First-principles data

Q: What does r²SCAN give for In segregated at the Σ5 (310)[001] symmetric tilt grain boundary in bcc Mo (one solute per 0.78 nm² of boundary area) (remark: not checked against measurements)?
A: The energy change on moving the solute from a substitutional site in bulk Mo to its most stable site on either fracture surface is -2.78 eV.